When ScInZn₂Rh₂O₈ (C2/m) is calculated with HSEsol, the mean electron mass is 0.51 m_e. When NaLiCd2I6 (Cm) is calculated with r2SCAN+D3(BJ), the mean electron mass is 0.33 m_e. When Sr₂MgBi₂ (Cmc2₁) is calculated with TASK, the mean electron mass is 0.32 m_e. We ran DFT (LDA) on BaInO6I (P312) and found that its mean electron mass is 0.49 m_e. When SrMg₅Te₆ (C2/m) is calculated with DFT-r2SCAN, the mean electron mass is 0.30 m_e. When AgIn₃As₂Se₂ (P-4m2) is calculated with DFT-HSE06, the mean electron mass is 0.05 m_e. We ran DFT-PBEsol on RbLi₂Sb (R-3m) and found that its mean electron mass is 0.18 m_e. When ordered Ba₂SiSe₁.₅S₂.₅ (P1) is calculated with AM05, the mean electron mass is 0.65 m_e. We ran PBEsol+D3(BJ) on CsRbCaH₄ (I4mm) and found that its mean electron mass is 0.68 m_e. We ran DFT-PBEsol on Al₄N₃P (Cm) (remark: doubtful: the gap is so narrow that the bands may be inverted) and found that its mean electron mass is 0.26 m_e. We ran AM05 on CaAgBiO₄ (I-4) and found that its mean electron mass is 0.45 m_e. We ran optB88-vdW on Rb₂SeBr₄I₂ (C2/m) (remark: doubtful) and found that its mean electron mass is 0.32 m_e. When Ba₃TaN₃ (Cmcm) is calculated with DFT-PBEsol, the mean electron mass is 0.33 m_e. When In4Al3N7 (R3m) is calculated with SOGGA11, the mean electron mass is 0.12 m_e. We ran DFT-PBEsol on Li2ScYSe4 (P2/m) (remark: doubtful) and found that its mean electron mass is 0.48 m_e. When LiAlSe₂ (P-4m2) is calculated with rev-vdW-DF2, the mean electron mass is 0.20 m_e. We ran DFT-r2SCAN on YNbO₄ (P2/c) and found that its mean electron mass is 1.99 m_e. We ran mTASK on CuAgCdSnS2Te2 (C2) and found that its mean electron mass is 0.12 m_e. When ordered Ba₀.₂Sr₀.₄Ca₀.₄Te (C2/m) is calculated with DFT-PBEsol (remark: doubtful), the mean electron mass is 0.35 m_e. When PbHgS₂ (P3m1) is calculated with HSE12, the mean electron mass is 0.21 m_e. We ran DFT-PBEsol on CsZnP (P-6m2) (remark: doubtful) and found that its mean electron mass is 0.17 m_e. We ran EV93 on AgCuMgSnTe₄ (I-4) and found that its mean electron mass is 0.08 m_e. When CdScAsSe (R3m) is calculated with DFT-HSE06, the mean electron mass is 0.21 m_e. When CsBaSb (P4/nmm) is calculated with HLE16 (remark: doubtful), the mean electron mass is 1.38 m_e. We ran DFT-PBEsol on Ca₂SiSe₄ (Ama2) and found that its mean electron mass is 0.48 m_e. We ran DFT-r2SCAN on KScHf₂O₆ (Imm2) and found that its mean electron mass is 1.62 m_e. When ordered LiIn₀.₅Ga₀.₅Se₂ (I-4) is calculated with r2SCAN+D3(BJ), the mean electron mass is 0.26 m_e. We ran WC on CaBiS₂Cl (C2/m) and found that its mean electron mass is 0.35 m_e. We ran optPBE-vdW on ordered MgSn₀.₅Ge₀.₅O₃ (R3) and found that its mean electron mass is 0.31 m_e. We ran DFT-r2SCAN on PbB₂HfS₆ (R-3) and found that its mean electron mass is 0.44 m_e. We ran SOGGA on ordered Cd₀.₄Zn₀.₆Te (I-4m2) and found that its mean electron mass is 0.08 m_e. When ordered Ga₀.₄Al₀.₆As₀.₈P₀.₂ (R3m) is calculated with DFT-PBEsol (remark: doubtful), the mean electron mass is 0.34 m_e.